We ran harmonic transition-state theory on RPBE//rev-vdW-DF2 on *BH2F → *BH2 + *F over Rh(100) (remark: the path may rise further; only an estimate, as no saddle converged; further bonds break past the saddle) and found that its log10 of the forward rate coefficient in s⁻¹ at 200 °C is 12.0, its log10 of the forward rate coefficient in s⁻¹ at 300 °C is 12.0, its log10 of the forward rate coefficient in s⁻¹ at 400 °C is 12.0, its log10 kb (s⁻¹ per site, unit coverages) at 300 °C is 6.5 and its log10 of the reactive sticking probability at 300 °C is -2.1.

When the dissociation of adsorbed MoO2Br2 into adsorbed MoO2Br and Br on CO-precovered Mo(110) (10.7 CO per nm²) (1.12 nm² cell) is calculated with harmonic transition-state theory on rev-vdW-DF2 (remark: this method missed its lab check on clean surfaces' barriers; it may split as it lands; the saddle has no imaginary mode on a rigid slab; may be too fast, as any rise to the separated fragments isn't counted), the log10 of the forward rate coefficient in s⁻¹ at 200 °C is 7.1, the log10 of the forward rate coefficient in s⁻¹ at 300 °C is 7.9 and the log10 of the forward rate coefficient in s⁻¹ at 400 °C is 8.5.

When the reaction Ir(acac)2* + H* → Ir(acac)* + Hacac* on Ir(100) (Hacac: acetylacetone (enol), acac: acetylacetonate) is calculated with harmonic transition-state theory on r2SCAN+rVV10//rev-vdW-DF2 (remark: the same calculation in rev-vdW-DF2 missed its lab check on barriers; the saddle is only one stage's, and another may be higher; the barrier may be far too high, as the path may not begin at the reactant's lowest pose; DFT didn't follow the whole path; the saddle is mainly another motion than the bond's breaking), the log10 of the site-normalized forward rate constant in s⁻¹ at unit coverages, 200 °C is -11.5, the log10 of the site-normalized forward rate constant in s⁻¹ at unit coverages, 300 °C is -7.3, the log10 of the site-normalized forward rate constant in s⁻¹ at unit coverages, 400 °C is -4.3 and the log10 kb (s⁻¹ per site, unit coverages) at 300 °C is -7.3.

We ran harmonic transition-state theory on rev-vdW-DF2 on the reaction Ru(chd)(CO)3* → Ru(chd)(CO)2* + CO* on Ru(10-15) precovered with 1.2 chd per nm² (1.69 nm² cell, chd: 1,3-cyclohexadiene) (remark: this method missed its lab check on clean surfaces' barriers; an adsorbed state may be short-lived; may be too fast, as any rise to the separated fragments isn't counted) and found that its log10 of the forward rate coefficient in s⁻¹ at 200 °C is 10.5, its log10 of the forward rate coefficient in s⁻¹ at 300 °C is 10.7 and its log10 of the forward rate coefficient in s⁻¹ at 400 °C is 10.8.

We ran harmonic transition-state theory on RPBE//rev-vdW-DF2 on the reaction Al(Me-amd)Cl2* → AlCl2* + Me-amd* on Al/Cu-terminated θ-CuAl2(101) (Me-amd: N,N'-dimethylacetamidinate) and found that its log10 of the forward rate coefficient in s⁻¹ at 200 °C is 8.8, its log10 of the forward rate coefficient in s⁻¹ at 300 °C is 9.4, its log10 of the forward rate coefficient in s⁻¹ at 400 °C is 9.9 and its log10 of the reactive sticking probability at 300 °C is -9.6.